Simulation summary

According to HSE06, Na2BaUOS4 [P4/mmm] has a calculated band gap of 1.14 eV.
At the r²SCAN level, Ta₄N₅ [#87] shows a density of 13.12 g/cm³, an energy above competing phases of 52 meV/atom, a cohesive energy of 7.47 eV/atom and a states at Fermi level of 0.16 per eV per atom.